HISS predicts that boron at the magnesium position in MgO (#225) (spin-polarized, total moment 1 μB at charge state 0 and 0 μB at charge state -1) (remark: a lower electronic state was found; other motions may carry the capture; one vibration describes it poorly; such barriers missed their lab check, and real ones can be far lower) has a Marcus capture barrier (hole capture at charge -1) of 1.91 eV. PBEsol on r2SCAN geometries gives Bi migration by the vacancy mechanism in ZrC (Fm-3m) (on Zr's site, paired with a vacancy of Zr) (remark: not checked against measurements) a solute-vacancy binding energy (positive if they attract) of 3.87 eV. r2SCAN+rVV10 gives the band of the Hf-O stretch of OH bonded to Hf (the highest in wavenumber of 3 such; one mode per cell) at the reacting site before the step Hf-O-H* + AlMe3 → Hf-O-AlMe2* + CH4 (earlier: HfCl4 binds at O-H and loses Cl as HCl, then H2O replaces the grafted group's Cl with OH, releasing HCl (three times)) on α-cristobalite SiO2(101) with 4.9 single silanols per nm² (1.6 nm² cell) (remark: such values missed their lab check in r2SCAN+rVV10; less sure, as it couples to atoms that were held) a harmonic wavenumber of 702 cm-1 and a harmonic wavenumber with D in place of H of 679 cm-1. r2SCAN+rVV10 gives polar o-HfO2 with 6.25% of the cations replaced by Ti (ε = 0% (biaxial), (001) film, Hf30Ti2O64 SQS supercell, uniform P reversal along the tetragonal-mediated path) (remark: not checked against measurements) a switching barrier of 75.1 meV per formula unit, an energy of the reversed state relative to the start, with the dopants left in place of 2.0 meV per formula unit and a spontaneous polarization (half the charge switched along c) of 54.0 μC/cm². HSE06 on r2SCAN geometries gives an O atom (bonded to 1 In and 3 Zn; 3.11 Å from the defect) at interstitial H (charge +1; as a hydroxyl; nearest metals Zn at 2.4 Å, Zn at 2.4 Å, Zn at 2.6 Å, Zn at 2.6 Å and In at 2.6 Å) in a-In-Zn-O (cation ratio In:Zn = 1:3) (remark: such values missed their lab check; a learned potential made the glass) a quadrupole coupling C_Q of ¹⁷O of -1.74 MHz. LAK on r2SCAN geometries gives F-43m ZnSe containing 3.4×10²⁰ cm⁻³ of I_Se defects (1.56% of Se sites) (non-SOC calculation, ordered array of neutral impurities, host at its undoped r2SCAN lattice constants) (remark: the same calculation in HSE06 missed its lab check) a Fermi level above the valence band edge of 3.126 eV, a rise of the absorption edge of 0.878 eV, an optical effective mass of the electrons of 0.314 m_e and a unscreened plasma energy of 1.23 eV. r2SCAN meta-GGA gives a Ga atom (bonded to 4 O; 3.95 Å from the defect) at interstitial H (charge -1; as H on metal; nearest metals Ga at 1.7 Å, Ga at 1.8 Å, Zn at 2.7 Å, Zn at 3.0 Å and Ga at 3.1 Å) in a-Ga-Zn-O (cation ratio Ga:Zn = 2:1) (remark: not checked against measurements; a learned potential made the glass; usually not the lowest form at this charge; without the cell's charged background, about 0.2 eV higher per unit of positive charge; with the core hole its sign may differ) an initial-state Ga 1s binding-energy shift (relative to its element's mean in the defect-free film) of 0.15 eV and an initial-state Ga 1s binding-energy shift (relative to the same atom without the defect) of -0.01 eV. r2SCAN ΔSCF on r2SCAN+rVV10 geometries predicts that a C atom (in C6H14N; bonded to H, N and 2 C; one of 2 alike) of the adsorbed product of the step SiH3* → SiH2* + H* (earlier: SiH3(NiPr2) dissociates at its bond to NiPr2) on bare TiN(100) (coverage 0.86 per nm²) (remark: not checked against measurements; the product may have lower forms) has an initial-state part of the C 1s shift (relative to C bonded to H, N and 2 C in gaseous SiH3(NiPr2), after adding the adsorbate-free surface's work function) of -0.57 eV.